Simulation summary

Compound; Space group; System; Functional; Remark; Result; measured
CdHgSe₂; P4̄m2; -; CHGNet 0.3.0 (machine-learned potential); -; "c44 2.55 GPa; Poisson's ratio (Hill) 0.452; longitudinal sound velocity vl (polycrystalline) 2.712 km s⁻¹; speed of sound (shear waves, polycrystal) 0.800 km s⁻¹; θD^el 87.08 K"; -
BiSbTe₃; -; 2D sheet, -1.5% biaxial strain in its plane; PBEsol+D3; doubtful; electron affinity (EA) 4.07 eV; -
Fe₅Pt₃Ni₂; P2/m; -; LDA; doubtful; magnetization M 1.53 Bohr magnetons per atom; -
Ba₃B₂As₄; P2₁2₁2₁; -1% biaxial strain in the (010) plane; PBEsol; -; V/N 29.8 Å^3/atom; -
InAlAsSb; Pmm2; on the lattice of InAlPSb; PBE; without LO-TO splitting; highest phonon wavenumber at q = 0 (without LO–TO splitting) 337 cm⁻¹; -
Mo3Fe3Ge2; Pmmm; -1.5% uniaxial strain along [100]; PBE; -; magnetization M 0.74 Bohr magnetons per atom; -
NiAuSn₈; C222; -1.2% biaxial strain in the (100) plane; SevenNet-l3i5 (machine-learned potential); -; "total energy per atom referenced to zero strain 1.080 meV per atom; average of the two in-plane principal stresses (tension taken as positive) -0.563 GPa"; -
Li₂SnWO₆; R3; -; PBEsol; -; me* 0.76 m₀; -
KBiNb₂O₆; Amm2; -; PBEsol; -; "mass density 6.691 g/cm3; avg. NN distance rNN 2.105 angstrom; length of lattice vector a 8.103 angstrom; unit cell dimension b 5.657 angstrom; unit cell dimension c 5.737 angstrom; mean Nb-site bond distance (CN = 6) 2.022 angstrom"; -
Hf2TiNbO8; Cm; -; CHGNet 0.3.0 (machine-learned potential); -; V/N 14.0 Å^3/atom; -
gray tin (tin); -; -; vdW-DF2; doubtful; DOS near EF (about ±0.2 eV) 0.176 states/eV per atom; -
monoclinic sodium hydroxide; -; +2% biaxial strain in the (001) plane; PBEsol; without LO-TO splitting; highest phonon wavenumber at q = 0 (without LO–TO splitting) 3671 cm⁻¹; -
TiTaO₄; P4̄2₁m; -2.25% biaxial strain in the (001) plane; HSE06; -; magnetization M 0.17 Bohr magnetons per atom; -
tetragonal hafnium oxide; -; +2% biaxial strain in the (110) plane; PBEsol; doubtful; lowest optical phonon frequency at Γ (imaginary shown as negative) 33.55 cm⁻¹; -
Mg₂SnGeN₄; Pc; -; PET-OMat-S (machine-learned potential); -; ΔEf -0.52 eV/atom; -
Tl₂InGaSe₄; I4̄2m; -; mBJ; -; directional harmonic mean hole mass ⟨1/mh*⟩⁻¹ 0.501 m₀; -
GaAl6Sb7; I-4m2; -; PBE; -; ΔEf -0.19 eV/atom; -
CaPbPt₆O₈; Pm3̄; -; r2SCAN; doubtful: it includes the strain energy of another functional's geometry; ΔEf -0.97 eV/atom; -
α-bismuth; -; -; r2SCAN; -; DOS near EF (about ±0.2 eV) 0.075 states/eV per atom; -
B27 titanium monosilicide; -; -; MACE-MPA-0 (machine-learned potential); without LO-TO splitting; highest phonon wavenumber at q = 0 (without LO–TO splitting) 402 cm⁻¹; -
Cr2Fe2C; P4/mmm; +2% uniaxial strain along [001]; LAK; doubtful; theoretical bandgap energy 0.00 eV; -
In₃SbTe₆; R3m; on the lattice of Bi3SbTe6; PBE+D3(BJ); -; "avg. NN distance rNN 2.997 angstrom; mean In-site bond distance (CN = 6) 3.061 angstrom"; -
MoS2; -; sheet, +1% uniaxial strain along a shortest lattice vector; LDA; without LO-TO splitting; highest phonon wavenumber at q = 0 (without LO–TO splitting) 477 cm⁻¹; -
PbSrCuO3; Imm2; -; LDA; -; ΔEf -1.71 eV/atom; -
w-BN; P63mc; -; PBE; -; "lowest optical phonon frequency at Γ (imaginary shown as negative) 472.2 cm⁻¹; average ε∞ 4.614"; BN (cubic, F-43m): electronic permittivity 4.5 (300 K)
SnSi₄C₅; I4̄m2; +1.5% biaxial strain in the (001) plane, other dimensions held; PBE0; -; theoretical bandgap energy 2.73 eV; -
MgTaNbO6; P-421m; -2.4% uniaxial strain along [001]; PBEsol; -; "lowest optical phonon frequency at Γ (imaginary shown as negative) -44.53 cm⁻¹; average ε∞ 5.497; directionally averaged long-wavelength refractive index 2.345; birefringence Δn (ne − no) 0.092"; -
SrZrO3; P4mm; -; PBEsol; doubtful: it includes the strain energy of another functional's geometry; energy difference ΔE with respect to the Pm3̄m phase -5.55 meV per atom; -
In2Ga3Sb5; R3m; -; PBE; -; "length of lattice vector a 4.518 angstrom; unit cell dimension c 55.36 angstrom; mass density 5.334 g/cm3; avg. NN distance rNN 2.727 angstrom; minimum first-shell coordination distance d_min of Ga 2.690 angstrom; longest Ga bond length in the first coordination shell 2.742 angstrom"; -
Ge₄SSe₂Te; Pm; +3% uniaxial strain along [010]; rev-vdW-DF2; -; "length of lattice vector a 4.342 angstrom; unit cell dimension b 4.036 angstrom; unit cell dimension c 11.07 angstrom; mass density 5.205 g/cm3; avg. NN distance rNN 2.565 angstrom; minimum first-shell coordination distance d_min of Ge 2.419 angstrom"; -
BiSbSe2Te; -; sheet, +2% uniaxial strain along a shortest lattice vector; RPBE; -; theoretical minimum direct energy gap 1.165 eV; -
Sc₂InBN₄; R3̄m; -; PBEsol; -; me* 0.59 m₀; -